Calculated properties

Task: estimate the r²SCAN+rVV10 result for CF$_{2}$ adsorbed on Si(100)-(2×1) with one OH and one H per dimer, all OH on the same side of the row (molecular adsorbate, areal density 0.85 nm⁻²) (remark: at best metastable, as a reacted form is lower in r2SCAN+rVV10).
Answer: shortest nonbonded distance from adsorbate C to surface H 1.93 Å and largest change in C-F bond length on adsorption -0.007 Å